Crystal  Space group  Functional  Result  experiment
KFe2Te2  Cmmm  r2SCAN meta-GGA  density 5.12 g/cm³; energy above competing phases 45 meV/atom; cohesive energy 3.40 eV/atom  -
Ba11InSb2As7  Iba2  r2SCAN+rVV10  density 5.44 g/cm³; energy above competing phases -4 meV/atom  -
orthorhombic CuTe  -  optB86b-vdW  density 7.03 g/cm³; energy above competing phases -5 meV/atom; states at Fermi level 0.38 per eV per atom  density 7.09 g/cm³ (orthorhombic, 298 K)
PrRu4B4  P42/n  r2SCAN meta-GGA  density 8.63 g/cm³; energy above competing phases 1 meV/atom; states at Fermi level 0.73 per eV per atom  -